Simulation summary

Calculations on trigonal SrPtIrO6 (P312) with r²SCAN shifted to the HSE06 gap yield a refractive index at long wavelengths of 2.70, an electronic permittivity of 7.29, a refractive index at 589 nm of 3.73, a birefringence at long wavelengths of 0.497, a birefringence at 589 nm of 2.181 and an onset of direct absorption at 1 per μm of 1.63 eV.

Calculations on monoclinic ZnAl2Te2Se2 (C2) with r²SCAN+rVV10 shifted to the HSE06 gap yield a refractive index at long wavelengths of 2.57, an electronic permittivity of 6.58, a refractive index at 589 nm of 2.76, a birefringence at long wavelengths of 0.028, a birefringence at 589 nm of 0.034 and an onset of direct absorption at 1 per μm of 2.76 eV.

With r²SCAN shifted to the HSE06 gap, we obtain for LiNbO3-type ZnGeO3 (R3c) a refractive index at long wavelengths of 1.97, an electronic permittivity of 3.88, a refractive index at 589 nm of 2.00, a birefringence at long wavelengths of 0.025, a birefringence at 589 nm of 0.024 and a Abbe number of 41.

Calculations on trigonal Zn3P2S8 (P-3m1) with r²SCAN shifted to the HSE06 gap yield a refractive index at long wavelengths of 2.31, an electronic permittivity of 5.32, a refractive index at 589 nm of 2.41, a birefringence at long wavelengths of 0.188, a birefringence at 589 nm of 0.227 and a Abbe number of 18.

Calculations on monoclinic Tl2HgSnI4 (C2/m) with r²SCAN+rVV10 shifted to the HSE06 gap yield a refractive index at long wavelengths of 2.70, an electronic permittivity of 7.30, a refractive index at 589 nm of 3.08, a birefringence at long wavelengths of 0.114, a birefringence at 589 nm of 0.176 and an onset of direct absorption at 1 per μm of 2.15 eV.

With r²SCAN+rVV10 shifted to the HSE06 gap, we obtain for orthorhombic VO2F (Pbcm) a refractive index at long wavelengths of 1.95, an electronic permittivity of 3.81, a refractive index at 589 nm of 2.01, a birefringence at long wavelengths of 0.214, a birefringence at 589 nm of 0.229 and a Abbe number of 21.

Calculations on C21H21NO (P1) with r²SCAN+rVV10 shifted to the HSE06 gap yield a refractive index at long wavelengths of 1.82, an electronic permittivity of 3.30, a refractive index at 589 nm of 1.89, a birefringence at long wavelengths of 0.272, a birefringence at 589 nm of 0.340 and a Abbe number of 14.

Calculations on orthorhombic ordered Ba0.5Sr0.5Si2 (Pnma) with r²SCAN shifted to the HSE06 gap yield a refractive index at long wavelengths of 3.46, an electronic permittivity of 12.0, a refractive index at 589 nm of 4.39, a birefringence at long wavelengths of 0.050, a birefringence at 589 nm of 0.655 and an onset of direct absorption at 1 per μm of 1.39 eV.

With r²SCAN shifted to the HSE06 gap, we obtain for tetragonal LiPaPN (P4/nmm) a refractive index at long wavelengths of 3.84, an electronic permittivity of 14.7, a refractive index at 589 nm of 4.64, a birefringence at long wavelengths of 0.466, a birefringence at 589 nm of 0.141 and an onset of direct absorption at 1 per μm of 0.81 eV.

With r²SCAN shifted to the HSE06 gap+SOC, we obtain for BaBiS3 (P212121) a refractive index at long wavelengths of 2.82, an electronic permittivity of 7.96, a refractive index at 589 nm of 3.44, a birefringence at long wavelengths of 0.235, a birefringence at 589 nm of 0.661 and an onset of direct absorption at 1 per μm of 1.64 eV.

With r²SCAN shifted to the HSE06 gap, we obtain for triclinic SrAg2ScF8 (P-1) a refractive index at long wavelengths of 2.58, an electronic permittivity of 6.66, a refractive index at 589 nm of 1.46, a birefringence at long wavelengths of 2.202, a birefringence at 589 nm of 0.699 and an onset of direct absorption at 1 per μm of 0.70 eV.

With r²SCAN+rVV10 shifted to the HSE06 gap, we obtain for monoclinic C13H15NO3 (Cc) a refractive index at long wavelengths of 1.69, an electronic permittivity of 2.86, a refractive index at 589 nm of 1.72, a birefringence at long wavelengths of 0.291, a birefringence at 589 nm of 0.321 and a Abbe number of 31.

With r²SCAN shifted to the HSE06 gap, we obtain for Ba2NbVS6 (C2/m) a refractive index at long wavelengths of 3.22, an electronic permittivity of 10.4, a refractive index at 589 nm of 3.64, a birefringence at long wavelengths of 0.274, a birefringence at 589 nm of 0.318 and an onset of direct absorption at 1 per μm of 1.33 eV.

Calculations on NaPaGeO5 (C2/c) with r²SCAN shifted to the HSE06 gap yield a refractive index at long wavelengths of 1.78, an electronic permittivity of 3.17, a refractive index at 589 nm of 1.81, a birefringence at long wavelengths of 0.056, a birefringence at 589 nm of 0.061 and a Abbe number of 43.

Calculations on triclinic C13H10CdFNO5 (P-1) with r²SCAN+rVV10 shifted to the HSE06 gap yield a refractive index at long wavelengths of 1.74, an electronic permittivity of 3.04, a refractive index at 589 nm of 1.78, a birefringence at long wavelengths of 0.354, a birefringence at 589 nm of 0.392 and a Abbe number of 24.

With r²SCAN shifted to the HSE06 gap, we obtain for monoclinic YSiF7 (P21/c) a refractive index at long wavelengths of 1.43, an electronic permittivity of 2.06, a refractive index at 589 nm of 1.44, a birefringence at long wavelengths of 0.016, a birefringence at 589 nm of 0.017 and a Abbe number of 120.